Q: What does r2SCAN give for monoclinic Ni-Zn-Ga compound Ni4ZnGa (C2/m, #12)?
A: The Ni 3d orbital occupancy per atom is 8.9, the EF-referenced center of mass of the occupied Ni 3d partial DOS is -1.70 eV, the Zn 3d orbital occupancy per atom is 10, the EF-referenced center of mass of the occupied Zn 3d partial DOS is -7.41 eV, the Ga 4s orbital occupancy per atom is 1.2 and the EF-referenced center of mass of the occupied Ga 4s partial DOS is -7.75 eV.

Task: estimate the r²SCAN+rVV10 result for SnAsSe4 (C2/m).
Answer: unscreened plasma energy of the conduction electrons 2.64 eV, unscreened plasma energy (minimum over polarisation directions) 1.40 eV, lowest bulk plasmon energy 8.22 eV, interband threshold energy Eib 0.31 eV, solar absorptance of an opaque sample 64 % and visible light transmission (VLT) through a 10 nm film 48 %

Task: estimate the r2SCAN result for Ti3NiAl2N (Fd-3m).
Answer: K0 177 GPa

Task: estimate the r2SCAN result for Zr6MoZn5 (Cmmm).
Answer: intensity reflection coefficient at 450 nm 53 %, intensity reflection coefficient at 550 nm 56 %, intensity reflection coefficient at 633 nm 54 % and intensity reflection coefficient at 650 nm 53 %